Calculated properties

crystal	space group	case	theory	remark	result
α-gallium(III) nitride	-	Fe interstitial, charge +2, spin 2, about Cs symmetry, nucleus: Ga with 4 N at 1.85 to 2.07 Å and 1 Fe at 2.40 Å, 2.4 Å from the atom with the most spin, mean of 2 alike	HSE06	-	⁶⁹Ga nuclear quadrupole coupling eQV_zz/h -46.5 MHz; η 0.40; N↑ − N↓ in the atom's Voronoi cell -0.002 electrons; net s-electron spin within the atom's projector augmented-wave sphere -0.004 electrons; atomic p spin population ρp (PAW sphere) -0.005 electrons; d-orbital spin population in the atom's PAW sphere 0.005 electrons
beta-gallia	C2/m	O self-interstitial, charge -1, spin 1/2, about Ci symmetry, nucleus: Ga with 6 O at 1.93 to 2.15 Å, 2.53 Å from the atom with the most spin, mean of 2 alike	DD-PBE0 on HSE06 geometries	this charge is never the stable one	⁶⁹Ga nuclear quadrupole coupling eQV_zz/h 20.4 MHz; N↑ − N↓ in the atom's Voronoi cell -0.005 electrons
InGaZnO4	P2/m	Si on Ga's site next to interstitial F, Ga and Zn ordered in rows, charge +1, spin 1/2, about C1 symmetry, nucleus: Ga with 4 O at 1.82 to 1.86 Å, 1.82 Å from the atom with the most spin	r2SCAN on HSE06 geometries	a lower, rearranged state exists	⁶⁹Ga nuclear quadrupole coupling eQV_zz/h -16.2 MHz; N↑ − N↓ in the atom's Voronoi cell -0.008 electrons